We ran DFT-PBEsol on Ba$_3$In$_2$O$_6$ (I4/mmm, No. 139) ((110)-plane biaxial strain: +2%) and found that its frequency of the lowest Γ-point optical mode (negative values denote imaginary frequencies) is 41.85 1/cm, its mean high-frequency relative permittivity is 4.786 and its orientationally averaged refractive index in the long-wavelength limit is 2.188.